Computed values

[r²SCAN+rVV10] CaAgSeCl in R-3m: volume per atom = 24.2 Å³/atom
[r²SCAN+D3(BJ)] 1T-SnSe2 in P-3m1, at 4 GPa: relative volume variation = -9.475 %